Calculated properties

| crystal | symmetry | functional | remark | result |
|---|---|---|---|---|
| strontium manganese oxide SrMn2O6 | P-31m | r2SCAN+U | metallic, and in good metals electrons carry most of the heat | ratio of bulk modulus to shear modulus 3.11; longitudinal wave speed cL 5.87 km s⁻¹; S-wave velocity VS 2.78 km s⁻¹; average sound velocity 3.13 km s⁻¹; Debye temperature 401 K; κ_min 1.2 W/(m·K) |
| strontium iridium arsenide Sr3Ir2As4 | C2/m | r2SCAN | - | avg. Bader vol. (Sr) 19.1 Å3; avg. Bader vol. (Ir) 23.2 Å3; avg. Bader vol. (As) 27.5 Å3 |
| Ta-Cr compound Ta5Cr | C2/m | r2SCAN | - | fractional change in magnetic moment per fractional change in volume 18.3; bulk modulus (K) 199 GPa |
| C10H12CoN2O8S2 | C2/c | r2SCAN+rVV10 | - | E_f -0.5 eV per atom |
| lanthanum iron iridium oxide LaFeIrO6 | P312 | r2SCAN+U | - | theoretical band gap 0.6 eV |
| yttrium tantalum oxide Y3TaO7 | P1 | r2SCAN | - | electron effective mass mn* (density of states) 9.1 mₑ; NC (300 K) 6.8e+20 cm⁻³; spacing of the two lowest CBs 0.15 eV; hole effective mass 4.1 mₑ; valence-band density-of-states effective mass 6.4 mₑ; effective valence band density of states (300 K) 4.1e+20 cm⁻³ |
| Ta2WCr | Fm-3m | r2SCAN | - | bare Drude plasma energy 5.90 eV; lowest plasmon energy 22.86 eV; absorptance averaged over the solar spectrum in the opaque limit 39 %; T_vis of a 10 nm film 20 %; average interband contribution to Im(ε) in the 800–2500 nm range 34 |
| LaPdGa3 | I4mm | r2SCAN | - | interband imaginary permittivity ε″ at 3 eV 13; interband imaginary permittivity ε″ at 5 eV 8.0 |
| Sc-Ir-Ga compound Sc3IrGa5 | P-62m | r2SCAN | - | interband imaginary permittivity ε″ at 0.5 eV 50; interband imaginary permittivity ε″ at 0.75 eV 32; interband imaginary permittivity ε″ at 1 eV 29; interband imaginary permittivity ε″ at 1.25 eV 22; interband imaginary permittivity ε″ at 1.5 eV 17; interband imaginary permittivity ε″ at 2 eV 21 |
| La2InBi5 | Cmmm | r2SCAN+rVV10 | - | G 14.1 GPa; Young's modulus 39.0 GPa; ν 0.39; density 9.88 g/cc; bulk modulus (K) 56.8 GPa; AU 1.6 |
| C8H13NO2 | P2_1 | r2SCAN+rVV10 | - | elastic stiffness constant C44 9.6 GPa; elastic stiffness constant C55 6.1 GPa; elastic stiffness constant C66 3.0 GPa; elastic stiffness constant C15 -2.0 GPa; elastic stiffness constant C25 1.8 GPa; elastic stiffness constant C35 -0.7 GPa |
| Pd-Sn compound Pd5Sn | Cmme | r2SCAN | - | DOS at the Fermi level 0.48 per eV per atom |